Computed values

formula; symmetry; system; functional; remark; result
N_O defect in a-In-Ga-Zn-O with a cation ratio of In:Ga:Zn = 1:1:4; -; charge -1, as a nitride ion, with N bonded to Zn at 1.88 Å, Zn at 1.97 Å, In at 2.15 Å, In at 2.21 Å; DFT (r2SCAN); a learned potential made the glass; "highest harmonic vibrational frequency of the defect atoms (host fixed) 588 cm⁻¹; net Bader charge of that nitrogen atom -1.52 e"
Ta; Im-3m; off-center Ar on Ta's site; DFT (r2SCAN); -; "relaxation volume V_rel calculated with a supercell of 216 lattice sites 4.9 Å³; d_min(defect–Ta) 2.65 angstrom; off-center displacement of the Ar defect atom 0.66 angstrom; Bader net charge of the argon atom forming the defect -0.36 e"
interfacial Zr at coincident Mo(001)/TiN(001); -; 1 solute per 0.79 nm², 8:9 surface unit cell match, twist angle 45°, TiN strain -0.7% and -0.7%; RPBE; "the same calculation in r2SCAN missed its lab check; an idealized interface, with no sites tried inside the TiN"; Rice-Wang embrittlement energy per solute atom, signed negative for embrittlers and positive for cohesion enhancers, solute ending up on the Mo fracture surface 0.23 eV
gas-phase dissociation SnMe3Br⁻ → SnMe3⁻ + Br; -; -; ωB97M-V//ωB97X-D3(BJ); not checked against measurements; ΔE_diss(0 K) 2.41 eV
amorphous gallium-zinc oxide (1:1 Ga:Zn); -; "Zn atom (neighbours O at 1.86, 1.87 and 2.02 Å; nearest metal Zn at 2.79 Å; 1.94 Å from the defect) at an O vacancy (charge +1; the missing O was bonded to 1 Ga and 2 Zn; nearest metals Ga at 1.6 Å, Zn at 1.9 Å, Zn at 1.9 Å, Zn at 3.4 Å and Zn at 3.5 Å)"; HSE06 on r²SCAN geometries; "not checked against measurements; a learned potential made the glass; the isotropic part lacks core polarization; this form is never the stable one in HSE06"; "zinc-67 isotropic hyperfine constant 43.5 MHz; smallest-magnitude principal value of the ⁶⁷Zn hyperfine tensor 36.4 MHz; intermediate-magnitude principal value of the ⁶⁷Zn hyperfine tensor 40.4 MHz; ⁶⁷Zn hyperfine tensor eigenvalue of greatest magnitude 53.8 MHz"
cyclic adsorbate cyclo[BBB] on a Mo(110) slab; -; -; r²SCAN+rVV10//rev-vdW-DF2; the same calculation in rev-vdW-DF2 missed its lab check; formation energy referenced to gas-phase BH3 and H2 -3.12 eV
ZrC (zirconium monocarbide); Fm-3m; -; RPBE on r²SCAN geometries; -; heat of formation (against diamond) -0.92 eV atom⁻¹
the aqueous cleavage of the Si-O bond of Si(CH3)3-OSiH3 (a cluster model of a low-k organosilicate) by OH⁻; -; 3 further explicit waters, etchant at 1 mol/L, associative path; ωB97M-V/SMD//B3LYP-D4; this method missed its lab check; "electronic energy change on forming the reactant complex from the isolated reactants -25.1 kJ mol⁻¹; electronic energy of the first saddle point (Si–O bond formation) measured from the separated reactants 3.5 kJ mol⁻¹; electronic energy of INT (adduct) relative to infinitely separated reactants -13.1 kJ mol⁻¹; electronic energy of the second saddle point (Si-O breaking) relative to the separated-reactant asymptote -8.5 kJ mol⁻¹; electronic energy change from the isolated reactants to the product complex -62.6 kJ mol⁻¹"
α-cristobalite SiO2(101) with NH2 at an areal density of 4.9 × 10¹⁴ cm⁻²; -; reaction NH2* + aniline → NHPh* + NH3 (surface group's replacement), A_cell = 1.63 nm²; r²SCAN+rVV10; the surface is metastable, as it has a lower form; "theoretical thin-slab band gap including surface states before the reaction 5.43 eV; theoretical band gap of the thin slab after the reaction step (surface states included, any gas-phase product removed) 4.14 eV"
GeO2/Ge(001) (model 2); -; "Ge atom (bonded to 4 Ge at 2.43 to 2.53 Å; 1.4 Å into the Ge from the interface) in a stack"; PBEsol ΔSCF on HSE06 geometries; "atoms' shifts narrowly missed their lab check; one small model of the interface"; "Ge 2p XPS peak shift towards higher binding energy from the average position inside the elemental germanium 0.07 eV; initial-state Ge 2p core-level shift with respect to the average line position in the Ge interior 0.03 eV; final-state term of ΔEB(Ge 2p) relative to the mean line in the Ge interior 0.04 eV"
CH3 adsorbed on Si(100)-(2×1), with one OH and one H on each dimer, and every OH on the same side of the row; -; coverage 0.85 per nm², intact; r²SCAN+rVV10; "a self-trapped state could be lower; the gap nearly closes, so it's sensitive to the cell and method; at best metastable, as a reacted form is lower in r2SCAN+rVV10; a bond of the surface opens"; "shortest bond length between an C atom of the adsorbate and an Si atom of the surface 1.87 angstrom; largest C-H bond length change, adsorbed minus free molecule 0.016 angstrom"
amorphous indium-zinc oxide (1:2 In:Zn); -; "In atom (bonded to 5 O; 3.93 Å from the defect) at interstitial H (charge -1; as H on metal; nearest metals Zn at 1.6 Å, In at 1.9 Å, Zn at 2.7 Å, Zn at 2.8 Å and Zn at 2.8 Å)"; DFT (r2SCAN); "such values missed their lab check, which had only other elements; a learned potential made the glass; the structure isn't a minimum in HSE06; usually not the lowest form at this charge; the sign means little, as η is near 1"; "¹¹⁵In quadrupolar coupling constant C_Q -140 MHz; ηQ 0.91"
the aqueous oxidation of the Si-Si bond of Si(SiH3)3-SiH3 (a cluster model of silicon) by H2O2; -; 3 further explicit waters, etchant at 1 mol/L, multistep oxidation; B3LYP-D4/C-PCM; this method missed its lab check; rise in G at 25 °C evaluated between the same two points as the ωB97M-V barrier 130.5 kJ mol⁻¹
Rh(cyclo-CCHCHCHCH)(CH2CHCHCH2)* → Rh(CH2CHCHCH2)* + cyclo-CCHCHCHCH* on Rh(111); -; -; rev-vdW-DF2; -; "Rh–C distance in the transition state, breaking bond 2.98 angstrom; TS imaginary mode frequency with a frozen slab (absolute value) 67 cm⁻¹; total net Bader charge of the adsorbed species in the TS geometry -0.36 e; zero-point energy correction to the forward activation energy -0.06 eV"
gas-phase reaction C6H5NH2 + cyclo[NHSiH2NHSiH2] → C6H5NHSiH2NHSiH2NH2; -; "second reactant: a molecular model of a silazane ring of two Si; surface modeled: silicon nitride"; r²SCAN-D4//ωB97X-D3(BJ); "not checked against measurements; a structure keeps a stray imaginary mode"; enthalpy of the singlet transition state relative to the separated reactants at 298 K 54.2 kJ mol⁻¹
gas-phase dissociative ionization e⁻ + SnH2(OMe2) → SnH(OMe2)⁺ + H + 2 e⁻; -; -; r²SCAN-D4//ωB97X-D3(BJ); not checked against measurements; thermodynamic energy threshold E_thr at 0 K 8.77 eV